First-principles data

## (0001)-oriented α-Al2O3 with a hydroxylated surface (15.3 bridging OH sites/nm²), band of the bend of OH bonded to two Al (the highest in wavenumber of 3 such; 2 modes per cell) at the reacting site after the step Ru(dmbd)(CO)3 → Ru(dmbd)(CO)2* + CO (dmbd = 2,3-dimethylbutadiene), supercell cross-section 1.4 nm²
r2SCAN+rVV10 results
remark: such values missed their lab check in r2SCAN+rVV10; the product may have lower forms
harmonic wavenumber (intensity-weighted mean): 922 cm-1
harmonic wavenumber with D in place of H: 712 cm-1

## amorphous ternary oxide containing gallium and zinc in a mole ratio of 5 to 1, O atom (bonded to 3 Ga; 2.82 Å from the defect) at an O vacancy holding one H (charge -1; as H on metal; the missing O was bonded to 3 Ga; nearest metals Ga at 1.6 Å, Ga at 1.7 Å, Ga at 2.1 Å, Ga at 3.2 Å and Ga at 3.6 Å)
HSE06 on r2SCAN geometries results
remark: such values missed their lab check; a learned potential made the glass; metals trap two of the electrons
quadrupole coupling C_Q of ¹⁷O: 6.30 MHz

## La2Si2O7 in non-crystalline form, reaction Si-O + NH3 → Si-NH2 + H-O of one molecule with one Si-O bond, at one 1.63 Å bond chosen for a low-energy saddle point, where the Si under attack has 4 O neighbours and the leaving O has 1 Si and 2 La, its other bonds lying at 100° and 130° to this one
PBE0-D3(BJ) on r2SCAN+rVV10 geometries results
remark: a learned potential made the glass; the highest of 3 saddles
computed gap of the cell at Γ (at the transition state): 6.36 eV

## amorphous In-Ga-Zn oxide (In:Ga:Zn = 2:1:2), Ga atom (bonded to 4 O; 3.54 Å from the defect) at interstitial H (charge -1; as H on metal; nearest metals In at 1.8 Å, In at 2.2 Å, Ga at 2.7 Å, Zn at 2.8 Å and Ga at 2.9 Å)
r2SCAN results
remark: such values missed their lab check; a learned potential made the glass; usually not the lowest form at this charge
quadrupole coupling C_Q of ⁷¹Ga: -8.2 MHz
field-gradient asymmetry η: 0.60